Calculated properties

According to DFT-PBEsol, IrCo₂NiPt₄ in P4/mmm, no. 123 has an E_form of 0.12 eV atom⁻¹. At the MACE-MPA-0 (machine-learned potential) level, RbScTiO₄ in I4mm, no. 107 shows an E_form of -2.80 eV atom⁻¹.